When a neutral Sb vacancy (next to 1 Al, 1 Ga and 2 In) in In3GaAl2Sb6 (P2) (24-atom cell, from the pure elements) is calculated with HSE (remark: doubtful: it includes the strain energy of another functional's geometry), the formation energy E_f is 2.9 eV. When a neutral native nitrogen interstitial (Nᵢ) in Ga₇AlN₅P₃ (No. 6) (32-atom cell, from the pure elements) is calculated with BEEF-vdW (remark: doubtful: it includes the strain energy of another functional's geometry), the formation energy E_f is 2.9 eV. When the neutral oxygen interstitial (Oᵢ) in Nb₈AsP₇ (No. 1) (32-atom cell, from the pure elements) is calculated with HSE (remark: doubtful: it includes the strain energy of another functional's geometry), the formation energy E_f is -1.3 eV. When a neutral O vacancy (site 3 of 4) in SnGe3O8 (P2/m) (48-atom cell, from the pure elements) is calculated with SevenNet-0 (machine-learned potential) (remark: doubtful), the formation energy E_f is 4.1 eV. We ran r²SCAN+SOC on a neutral missing germanium atom (VGe) (next to 2 Si and 2 Sn) in SnGe₂Si₇ (No. 44) (50-atom cell, from the pure elements) (remark: doubtful: it includes the strain energy of another functional's geometry) and found that its formation energy E_f is 2.0 eV. We ran r²SCAN+D3(BJ) on the neutral lithium interstitial (Liᵢ) in Ca₅MgS₆ (No. 12) (36-atom cell, from the pure elements) (remark: doubtful: it includes the strain energy of another functional's geometry) and found that its formation energy E_f is 1.1 eV. We ran PET-OMat-S (machine-learned potential) on a neutral missing indium atom (VIn) (next to 8 In and 4 Sc) in Sc₂In₃ (No. 83) (30-atom cell, Sc-rich) and found that its formation energy E_f is 0.2 eV. We ran AM05 on a neutral Fe vacancy in Ba3Fe3Si2TaO14 (P321) (46-atom cell, from the pure elements) (remark: not the ground state; doubtful: it includes the strain energy of another functional's geometry) and found that its formation energy E_f is 4.6 eV. When a neutral missing indium atom (VIn) (site 3 of 3) in In₅As₂Sb₃ (No. 12) (30-atom cell, from the pure elements) is calculated with optPBE-vdW (remark: doubtful: it includes the strain energy of another functional's geometry), the formation energy E_f is 0.3 eV. When a neutral Te vacancy (6-fold site) in a sheet of Bi2Sb2S3Te3 (20-atom cell, from the pure elements) is calculated with r²SCAN, the formation energy E_f is 1.4 eV. When a neutral missing hafnium atom (VHf) in NaAu₃HfTe₄ (No. 215) (36-atom cell, from the pure elements) is calculated with r²SCAN, the formation energy E_f is 4.5 eV. When a neutral missing silicon atom (VSi) (site 1 of 3) in Ge₃Si (No. 143) (72-atom cell, Ge-rich) is calculated with HSE (remark: doubtful: it includes the strain energy of another functional's geometry), the formation energy E_f is 3.3 eV. We ran r²SCAN on a neutral native magnesium interstitial (Mgᵢ) in Mg₃Zn₄S₅Se₂ (No. 160) (42-atom cell, from the pure elements) and found that its formation energy E_f is 1.8 eV. When neutral antisite cobalt on the silicon sublattice (CoSi) in CoTi₂Si₂ (No. 127) (30-atom cell, from the pure elements) is calculated with r²SCAN, the formation energy E_f is 2.1 eV. We ran PET-MAD-S 1.6 (machine-learned potential) on neutral antisite tellurium on the arsenic sublattice (TeAs) in Sc₈As₃Te₄S (No. 166) (32-atom cell, from the pure elements) and found that its formation energy E_f is 0.8 eV. We ran r²SCAN on a neutral missing magnesium atom (VMg) (site 5 of 5) in Mg₁₂AuIn₃ (No. 123) (32-atom cell, from the pure elements) and found that its formation energy E_f is 0.7 eV.